{"compound": "BN", "space_group": "F-43m", "system": "interstitial Co", "method": "r2SCAN with HSE06 band edges", "remark": "a lower state may be missing", "highest stable defect charge state [e]": 3, "lower end of the stable charge-state range [e]": -1}
{"compound": "Ir(111) surface with a 1/4 ML (2×2) oxygen overlayer in fcc hollow sites", "system": "Al atom (in CH3Al; bonded to C, and to O and 2 Ir of the surface) of reacted AlHMe2 (split into CH3Al (on Ir and O), H (on Ir) and CH3 (on O)), coverage = 0.98/nm2", "method": "PBEsol ΔSCF on r2SCAN+rVV10 geometries", "remark": "not checked against measurements; other products may be lower", "core-level Al 2p3/2 binding-energy shift (relative to Al bonded to H and 2 C in gaseous AlHMe2, after adding the adsorbate-free surface's work function) [eV]": -1.45}